DFT results

Within PBEsol, CsTlSe₂ (I4/mcm) (remark: doubtful) is found to have a static dielectric constant of 11.
Within PBEsol, CsKH₂Br₄ (I422) is found to have a static dielectric constant of 10.
Within PBEsol, Be₃HgTe₂S₂ (Cmm2) (remark: doubtful) is found to have a static dielectric constant of 12.
LuSc₃C₂F₄ (Cm) was studied in PBEsol (remark: doubtful), where its static dielectric constant equals 27.
K₂MgZrSeS₃ (Pm) was studied in PBEsol (remark: doubtful), where its static dielectric constant equals 25.
SrThCl₆ (R-3) was studied in PBEsol, where its static dielectric constant equals 8.
Within PBEsol, Ir₂BiAsS₂ (P2₁) is found to have a static dielectric constant of 25.
Within PBEsol, Cs₄BeAsP (R3m) is found to have a static dielectric constant of 10.